DFT results

Crystal & Symmetry & Case & Method & Remark & Result \\
\hline
amorphous In-Zn mixed oxide with a molar In-to-Zn ratio of 1:1 & - & In atom (bonded to 5 O; 3.28 Å from the defect) at interstitial H (charge +1; as a hydroxyl; nearest metals Zn at 2.3 Å, Zn at 2.3 Å, Zn at 2.6 Å, Zn at 2.9 Å and In at 3.0 Å) & LAK on r2SCAN geometries & such values missed their lab check, which had only other elements; a learned potential made the glass & ¹¹⁵In nuclear quadrupole coupling constant (C_Q) -152 MHz \\
CaF2 & Fm-3m & Y on Ca's site, net spin 0 μB at charge +1 and 1 μB at charge 0 & r²SCAN & one charge is never the lowest (negative U); from an extrapolated curve; such values missed their lab check & Franck–Condon energy EFC in final charge state 0, from the ground-state geometry of initial charge state +1 1.35 eV; SHR in charge state 0, from the geometry of charge state +1 31 \\
Ti substituting for Si at the (114)[1-10] symmetric tilt grain boundary in C11b MoSi2 & - & one solute atom per 0.81 nm² & r²SCAN & not checked against measurements & min E_seg vs. substitutional solute in bulk MoSi2 (E_seg < 0: segregation favored) -1.49 eV \\
Al(CH3CH(CH2)CH3)3 adsorbed on Al-terminated RuAl(100) precovered with 6.2 CO per nm² & - & simulation cell of 1.61 nm² in the surface plane & rev-vdW-DF2 & this method missed its lab check on clean surfaces; the layer rearranges into a higher form than its reference, and a lower one may exist; an adsorbed state may be short-lived & adsorption energy ΔE_ads (exothermic negative) -1.59 eV \\
bare Ir(111) surface & - & O atom (in O3Ru; bonded to Ru, and to Ir of the surface; one of 2 alike) of the adsorbed product of the step RuO4 → RuO3* + O*, at a coverage of 0.98/nm² & r2SCAN+rVV10 & the product may have lower forms & internuclear distance of the oxygen-ruthenium bond 1.82 Å; O–Ir(surf) bond length 1.99 Å; vertical distance above the highest heavy atom of the adsorbate-free surface 2.0 Å \\
amorphous Ga-Zn mixed oxide with a molar Ga-to-Zn ratio of 1:2 & - & Ga atom (neighbours O at 1.80, 1.84, 1.88 and 1.90 Å; nearest metal Zn at 3.11 Å), defect-free quenched configuration #5 & r²SCAN & not checked against measurements; a learned potential made the glass & initial-state ΔBE(Ga 1s) vs. the Ga mean in the defect-free film -0.19 eV \\
the reaction Ru(acac)2(CO)2(g) + 2 BH3(g) → Ru(s) + 2 BH2OC(CH3)(CHC(CH3)(O))(g) + 1/3 CHCCHCO(g) + 2/3 HCHO(g) + 1/2 O2(g) & - & acac: acetylacetonate & optB88-vdW//rev-vdW-DF2 & this method missed its lab check, putting depositions too far uphill & electronic reaction energy ΔEr -0.13 eV; reaction free energy at 200 °C with each gas at 1 bar -0.39 eV; reaction free energy at 300 °C with each gas at 1 bar -0.47 eV; reaction free energy at 400 °C with each gas at 1 bar -0.54 eV \\
β-Si3N4(0001) with a mixed termination of 6.0 OH nm⁻² and 6.0 NH nm⁻² & - & etch step (*N)SiF3 + HF(g) + HF(g) → *NH + HF(g) + SiF4(g) (HF breaking the last Si-N back bond, with a second HF as the proton's relay; once the site has reacted with 2 HF), periodic slab with a lateral area of 1.50 nm² & r2SCAN+rVV10 & this method missed its lab check on barriers; the adsorbed state has already changed a bond; the surface is metastable, as it has a lower form & activation energy Ea with respect to the adsorbed reactant state 1.47 eV \\